[r2SCAN meta-GGA] hafnium gold gallium nitride (Hf₄AuGaN₂) (P6̄m2, #187), gold-197 Mössbauer spectra: quadrupole splitting (Au) = -5.66 mm/s, field gradient Vzz (Au) = -53.4 ×10²¹ V/m², field gradient's asymmetry (Au) = 0.00
[r2SCAN meta-GGA] NbPdAu (I4mm), 197Au Mössbauer spectrum: quadrupole splitting (Au) = -0.30 mm/s, field gradient Vzz (Au) = -2.86 ×10²¹ V/m², field gradient's asymmetry (Au) = 0.00
[r2SCAN meta-GGA] NiIrCu intermetallic (Cmcm, #63), iridium-193 Mössbauer spectra: quadrupole splitting (Ir) = 0.21 mm/s, field gradient Vzz (Ir) = 1.31 ×10²¹ V/m², field gradient's asymmetry (Ir) = 0.58
[r2SCAN meta-GGA] strontium platinum iridium oxide (Sr₂PtIrO₆) (C2/m, #12), iridium-193 Mössbauer spectra: quadrupole splitting (Ir) = -3.25 mm/s, field gradient Vzz (Ir) = -21.1 ×10²¹ V/m², field gradient's asymmetry (Ir) = 0.03
[r2SCAN meta-GGA] IrPt2Sb6 (P-31m), 193Ir Mössbauer spectrum: quadrupole splitting (Ir) = -1.82 mm/s, field gradient Vzz (Ir) = -11.8 ×10²¹ V/m², field gradient's asymmetry (Ir) = 0.00
[r2SCAN meta-GGA] Ba₂AuGa₄Al₃ intermetallic (P4̄m2, #115), gold-197 Mössbauer spectra: quadrupole splitting (Au) = -0.59 mm/s, field gradient Vzz (Au) = -5.52 ×10²¹ V/m², field gradient's asymmetry (Au) = 0.00
[r2SCAN meta-GGA] Ca₂FeIr₂ intermetallic (Immm, #71), iridium-193 Mössbauer spectra: quadrupole splitting (Ir) = -3.53 mm/s, field gradient Vzz (Ir) = -20.3 ×10²¹ V/m², field gradient's asymmetry (Ir) = 0.90
[r2SCAN meta-GGA] palladium gold silicide (Pd₈AuSi₂) (Immm, #71), gold-197 Mössbauer spectra: quadrupole splitting (Au) = 0.26 mm/s, field gradient Vzz (Au) = 2.49 ×10²¹ V/m², field gradient's asymmetry (Au) = 0.09
[r2SCAN meta-GGA] Pd5Cu4Au (P4/mmm), 197Au Mössbauer spectrum: quadrupole splitting (Au) = 0.03 mm/s, field gradient Vzz (Au) = 0.32 ×10²¹ V/m², field gradient's asymmetry (Au) = 0.00
[r2SCAN meta-GGA] SrIr6In12 (R-3m), 193Ir Mössbauer spectrum: quadrupole splitting (Ir) = 0.77 mm/s, field gradient Vzz (Ir) = 4.78 ×10²¹ V/m², field gradient's asymmetry (Ir) = 0.50
[r2SCAN+rVV10] gold americium bromide (AuAmBr₆) (C2/m, #12), gold-197 Mössbauer spectra: quadrupole splitting (Au) = -0.92 mm/s, field gradient Vzz (Au) = -8.33 ×10²¹ V/m², field gradient's asymmetry (Au) = 0.50
[r2SCAN meta-GGA] pyrite IrTe₂, iridium-193 Mössbauer spectra: quadrupole splitting (Ir) = -0.53 mm/s, field gradient Vzz (Ir) = -3.45 ×10²¹ V/m², field gradient's asymmetry (Ir) = 0.00
[r2SCAN meta-GGA] strontium rhodium iridium boride (Sr₂Rh₃Ir₂B₄) (Fmmm, #69), iridium-193 Mössbauer spectra: quadrupole splitting (Ir) = 4.96 mm/s, field gradient Vzz (Ir) = 32.0 ×10²¹ V/m², field gradient's asymmetry (Ir) = 0.18
[r2SCAN meta-GGA] Ti₆PtAu intermetallic (Pm3̄, #200), gold-197 Mössbauer spectra: quadrupole splitting (Au) = 0.02 mm/s, field gradient Vzz (Au) = 0.145 ×10²¹ V/m², field gradient's asymmetry (Au) = 0.00
[r2SCAN meta-GGA] Ag2Au2Zn7 (Imm2), 197Au Mössbauer spectrum: quadrupole splitting (Au) = 1.10 mm/s, field gradient Vzz (Au) = 10.2 ×10²¹ V/m², field gradient's asymmetry (Au) = 0.36
[r2SCAN meta-GGA] calcium gold silicide (CaAuSi) (P6̄m2, #187), gold-197 Mössbauer spectra: quadrupole splitting (Au) = 4.50 mm/s, field gradient Vzz (Au) = 42.4 ×10²¹ V/m², field gradient's asymmetry (Au) = 0.00
[r2SCAN meta-GGA] CeIrGeH (P6̄m2, #187), iridium-193 Mössbauer spectra: quadrupole splitting (Ir) = 4.30 mm/s, field gradient Vzz (Ir) = 27.9 ×10²¹ V/m², field gradient's asymmetry (Ir) = 0.00
[r2SCAN meta-GGA] iridium aluminum germanide (Ir₂Al₈Ge) (C2/m, #12), iridium-193 Mössbauer spectra: quadrupole splitting (Ir) = -1.22 mm/s, field gradient Vzz (Ir) = -7.63 ×10²¹ V/m², field gradient's asymmetry (Ir) = 0.47
[r2SCAN+rVV10] gadolinium iridium chloride (Gd₆IrCl₁₁) (C2/m, #12), iridium-193 Mössbauer spectra: quadrupole splitting (Ir) = 16.53 mm/s, field gradient Vzz (Ir) = 107 ×10²¹ V/m², field gradient's asymmetry (Ir) = 0.07
[r2SCAN meta-GGA] Pd₁₂Cu₅Au intermetallic (C2/m, #12), gold-197 Mössbauer spectra: quadrupole splitting (Au) = -0.50 mm/s, field gradient Vzz (Au) = -4.63 ×10²¹ V/m², field gradient's asymmetry (Au) = 0.32
[r2SCAN+rVV10] cesium potassium gold arsenide (Cs₂KAu₃As₂) (R3̄m, #166), gold-197 Mössbauer spectra: quadrupole splitting (Au) = -5.40 mm/s, field gradient Vzz (Au) = -50.7 ×10²¹ V/m², field gradient's asymmetry (Au) = 0.17
[r2SCAN meta-GGA] Sc2AuZn3 (Pmm2), 197Au Mössbauer spectrum: quadrupole splitting (Au) = 4.17 mm/s, field gradient Vzz (Au) = 39.3 ×10²¹ V/m², field gradient's asymmetry (Au) = 0.01
[r2SCAN meta-GGA] V₂IrPd₃ intermetallic (Pmm2, #25), iridium-193 Mössbauer spectra: quadrupole splitting (Ir) = 2.04 mm/s, field gradient Vzz (Ir) = 13.2 ×10²¹ V/m², field gradient's asymmetry (Ir) = 0.12
[r2SCAN meta-GGA] LaIrZn₂ intermetallic (R3m, #160), iridium-193 Mössbauer spectra: quadrupole splitting (Ir) = 3.96 mm/s, field gradient Vzz (Ir) = 25.7 ×10²¹ V/m², field gradient's asymmetry (Ir) = 0.00